First-principles data

r²SCAN predicts that BaCd2Ge2 [I4/mmm] has a minimum over directions of the r2SCAN phonon-limited resistivity ρ at 300 K of 49.97 μΩ-cm.
r²SCAN predicts that Cu2P2Ti [P-3m1] has a minimum over directions of the r2SCAN phonon-limited resistivity ρ at 300 K of 20.71 μΩ-cm, a resistivity anisotropy ρ_max/ρ_min (r2SCAN) of 1.9, a phonon contribution to the resistivity at 77 K (Ziman formula, r2SCAN meta-GGA) of 3.39 μΩ-cm, a temperature coefficient of the phonon-limited resistivity at 300 K in r2SCAN of 0.39 % per K, an electron transport lifetime τtr at 300 K (Drude model, r2SCAN) of 26.4 fs and a ħω_p (r²SCAN) of 2.47 eV.
r²SCAN predicts that BiCuYb [P6_3mc] has a minimum over directions of the r2SCAN phonon-limited resistivity ρ at 300 K of 26.21 μΩ-cm.
r²SCAN predicts that H4IrSr2 [I4/mmm] has a minimum over directions of the r2SCAN phonon-limited resistivity ρ at 300 K of 19.26 μΩ-cm, a resistivity anisotropy ρ_max/ρ_min (r2SCAN) of 2.63, a phonon contribution to the resistivity at 77 K (Ziman formula, r2SCAN meta-GGA) of 3.38 μΩ-cm, a temperature coefficient of the phonon-limited resistivity at 300 K in r2SCAN of 0.435 % per K, an electron transport lifetime τtr at 300 K (Drude model, r2SCAN) of 23.9 fs and a ħω_p (r²SCAN) of 2.90 eV.
r²SCAN gives Al3Ir4Mg [Cmmm] a minimum over directions of the r2SCAN phonon-limited resistivity ρ at 300 K of 1.58 μΩ-cm and an electronic thermal conductivity at 300 K of 444 W/m·K.
r²SCAN predicts that C15 TaV2 [Fd-3m] has a minimum over directions of the r2SCAN phonon-limited resistivity ρ at 300 K of 109.67 μΩ-cm, a resistivity anisotropy ρ_max/ρ_min (r2SCAN) of 1, a phonon contribution to the resistivity at 77 K (Ziman formula, r2SCAN meta-GGA) of 14.08 μΩ-cm, a temperature coefficient of the phonon-limited resistivity at 300 K in r2SCAN of 0.38 % per K, an electron transport lifetime τtr at 300 K (Drude model, r2SCAN) of 4.3 fs and a ħω_p (r²SCAN) of 3.21 eV.
r²SCAN gives CuGe3Sr [I4mm] a minimum over directions of the r2SCAN phonon-limited resistivity ρ at 300 K of 11.19 μΩ-cm, a resistivity anisotropy ρ_max/ρ_min (r2SCAN) of 7.26, a phonon contribution to the resistivity at 77 K (Ziman formula, r2SCAN meta-GGA) of 2.78 μΩ-cm, a temperature coefficient of the phonon-limited resistivity at 300 K in r2SCAN of 0.354 % per K, an electron transport lifetime τtr at 300 K (Drude model, r2SCAN) of 11.2 fs and a ħω_p (r²SCAN) of 5.28 eV.
r²SCAN gives CaNi2P2 [I4/mmm] a minimum over directions of the r2SCAN phonon-limited resistivity ρ at 300 K of 9.62 μΩ-cm, a resistivity anisotropy ρ_max/ρ_min (r2SCAN) of 1.91, a ρph(77 K) from Ziman's resistivity formula of 1.79 μΩ-cm, a temperature coefficient of the phonon-limited resistivity at 300 K in r2SCAN of 0.38 % per K, an electron transport lifetime τtr at 300 K (Drude model, r2SCAN) of 15.7 fs and a ħω_p (r²SCAN) of 4.70 eV.